r2SCAN's harmonic phonons, and in part a learned potential's expansion of a structure that it relaxed and DFT didn't gives defect chalcopyrite CdGa2Te4 in I-4, #82 a zero-point renormalization of the band gap (r2SCAN phonons) of -45 meV, a band-gap shift ΔE_g at 300 K from the static-lattice value, using r2SCAN phonons of -146 meV and a band gap temperature coefficient near 300 K (r2SCAN phonons) of -0.427 meV/K.